{"formula": "wurtzite GaAs", "sg": "P63mc", "case": "(11-20)-oriented surface, t_film = 8.0 Å", "xc": "DFT (PBEsol)", "electron affinity [eV]": 3.85, "experiment": "GaAs (F-43m): electron affinity = 4.07 eV (300 K)"}
{"formula": "LiGdSe2", "sg": "R-3m", "xc": "HSE06+D3(BJ)", "calculated widest gap near the Fermi level [eV]": 1.802, "calculated gap between filled and empty levels [eV]": 1.802, "largest spin moment on one atom [μB]": 7.003}
{"formula": "ZrHfSe4", "sg": "P-3m1", "case": "Cl_Se (site 4 of 4), site fraction 1/24", "xc": "DFT (PBEsol)", "remark": "doubtful: it includes the strain energy of another functional's geometry", "substitution energy [eV]": -0.50}
{"formula": "RuCo3", "sg": "Pm-3m", "xc": "DFT (r2SCAN)", "density of states within about 0.4 eV of the Fermi level [states/eV per atom]": 0.840, "spin polarisation near the Fermi level [%]": -35.37, "largest spin moment on one atom [μB]": 1.933}
{"formula": "WC-type MoN", "case": "(11-20)-oriented surface, t_film = 4.3 Å", "xc": "MACE-MPA-0 (machine-learned potential)", "surface energy [J/m2]": 1.99}
{"formula": "TiWCN", "sg": "P3m1", "case": "Zr substituting for Ti, 25% Zr", "xc": "hybrid DFT (HSE06)", "remark": "doubtful", "net spin moment of the cell [μB]": 3.977}
{"formula": "HfZr2Se6", "sg": "R-3", "case": "sheet, 2 layers", "xc": "DFT (PBE)", "electron affinity [eV]": 5.18}
{"formula": "Al3CuCo", "sg": "P3m1", "case": "(11-20)-oriented surface, t_film = 6.1 Å", "xc": "DFT (PBEsol)", "surface energy [J/m2]": 1.78}
{"formula": "MgS", "sg": "P63mc", "case": "N_S (site 4 of 4), site fraction 1/24", "xc": "DFT (PBEsol)", "lattice constant a [Å]": 3.988, "lattice constant c [Å]": 25.66, "mean distance from the doped site to its 4 nearest neighbours [Å]": 2.093, "change in volume per atom [%]": -2.125}
{"formula": "GeSiO4", "sg": "P21", "xc": "WC", "calculated widest gap near the Fermi level [eV]": 4.151, "calculated gap between filled and empty levels [eV]": 4.151}
{"formula": "tetragonal WO3", "sg": "P4/ncc", "case": "N_O (next to 1 W), doped with 8.33% nitrogen", "xc": "WC", "net spin moment of the cell [μB]": 1, "largest spin moment on one atom [μB]": 0.218}
{"formula": "hcp Co", "sg": "P63/mmc", "case": "(0001)-oriented surface, t_film = 11.9 Å", "xc": "DFT-LDA", "net magnetic moment [μB/atom]": 1.57}
{"formula": "MnFe", "sg": "Pm-3m", "case": "(110)-oriented surface, t_film = 5.9 Å", "xc": "MS2", "work function [eV]": 4.56}
{"formula": "Zn2CdMgSe3S", "sg": "Cm", "xc": "PET-OMat-S (machine-learned potential)", "bulk modulus [GPa]": 52}
{"formula": "In2Ni", "sg": "Fm-3m", "case": "neutral V_In, 24-atom host supercell", "xc": "DFT (r2SCAN)", "mean outward shift of the defect site's first shell of neighbours [Å]": 0.072, "largest shift of a host atom [Å]": 0.106}
{"formula": "InBAlAs3", "sg": "Imm2", "xc": "revPBE+D3(BJ)", "remark": "doubtful: it includes the strain energy of another functional's geometry", "formation energy [eV/atom]": 0.06}